Computed values

Q: What does HSE06 on r2SCAN geometries give for a Ga atom (bonded to 4 O; 3.13 Å from the defect) at interstitial H (charge -1; as H on metal; nearest metals In at 1.7 Å, Ga at 3.1 Å, Ga at 3.5 Å, Zn at 3.7 Å and Ga at 3.7 Å) in a-InGaZnO4 at a low density of 5.24 g/cm³ (remark: such values missed their lab check; a learned potential made the glass; usually not the lowest form at this charge)?
A: The gallium-71 quadrupolar coupling C_Q is 17.8 MHz.